CuSbS3 in R-3; r2SCAN with spin–orbit coupling (remark: The undoped crystal's own electrons and holes change the coefficient by 10 μV/K or more up to 10¹⁸ per cm³ at 300 K, up to 10¹⁹ at 600 K and up to 10²⁰ at 900 K, and the second set's often at heavier doping and lower temperature too. Those values, of which some even have their sign reversed, hang on the gap, and on giving electrons and holes the same relaxation time. r2SCAN usually makes a gap too narrow. HSE06 gives these bands a gap of 0.86 eV); intrinsic carrier concentration ni at T = 300 K: 4.3e+16 cm⁻³; intrinsic carrier concentration ni at T = 600 K: 3.4e+18 cm⁻³; intrinsic carrier concentration ni at T = 900 K: 2.1e+19 cm⁻³